First-principles data

formula & system & method & remark & reaction barrier referenced to the separately adsorbed reactants [eV] \\
\hline
reaction Ir(MeCp)(cod)* + O* → Ir(cod)* + cyclo[C(CH3)CH(O)CHCHCH]* on Ir(100) & cod: 1,5-cyclooctadiene & r²SCAN+rVV10//rev-vdW-DF2 & the same calculation in rev-vdW-DF2 missed its lab check; the path may rise further; only an estimate, as no saddle converged; the top lies below the separated reactants or products & -0.17 \\
reaction Rh(acac)(cod)* + O* → Rh(cod)* + CH3C(O)2CHC(CH3)O* on Rh(111) precovered with 5.1 O per nm² & 1.57 nm² cell, acac: acetylacetonate, cod: 1,5-cyclooctadiene & RPBE//rev-vdW-DF2 & the barrier may be far too high, as the path may not begin at the reactant's lowest pose; the barrier may be too low, as DFT didn't follow the whole path; DFT didn't follow the whole path & 1.44 \\